{"formula": "tetragonal CoTiN", "sg": "P4/nmm", "xc": "r2SCAN", "density [g/cm³]": 6.56, "ΔE vs. competing phases [meV per atom]": 89, "crystal binding energy relative to isolated atoms [eV atom⁻¹]": 5.94, "DOS at EF [per eV per atom]": 0.42}
{"formula": "triclinic HfSbSiSe6", "sg": "P-1", "xc": "HSE06+D3", "density [g/cm³]": 5.94}
{"formula": "orthorhombic AlGe5", "sg": "Pmm2", "xc": "r2SCAN", "density [g/cm³]": 4.94, "ΔE vs. competing phases [meV per atom]": 19, "crystal binding energy relative to isolated atoms [eV atom⁻¹]": 3.81, "DOS at EF [per eV per atom]": 0.08}
{"formula": "BiSc3O6", "sg": "Pmc21", "xc": "r2SCAN+rVV10", "density [g/cm³]": 6.09, "ΔE vs. competing phases [meV per atom]": 79, "crystal binding energy relative to isolated atoms [eV atom⁻¹]": 6.42}
{"formula": "Ag5S3", "sg": "Amm2", "xc": "r2SCAN+rVV10", "density [g/cm³]": 6.69, "ΔE vs. competing phases [meV per atom]": 22, "crystal binding energy relative to isolated atoms [eV atom⁻¹]": 3.22, "DOS at EF [per eV per atom]": 0.11}
{"formula": "MoTe", "sg": "P63/m", "xc": "r2SCAN+rVV10", "density [g/cm³]": 6.83, "crystal binding energy relative to isolated atoms [eV atom⁻¹]": 4.49, "DOS at EF [per eV per atom]": 0.433}
{"formula": "MgMn3Ni4", "sg": "P4/mmm", "xc": "r2SCAN", "density [g/cm³]": 6.94, "ΔE vs. competing phases [meV per atom]": 2, "crystal binding energy relative to isolated atoms [eV atom⁻¹]": 4.01, "DOS at EF [per eV per atom]": 0.35}
{"formula": "triclinic Cu3NiO4", "sg": "P-1", "xc": "r2SCAN+U", "density [g/cm³]": 6.63, "ΔE vs. competing phases [meV per atom]": 47}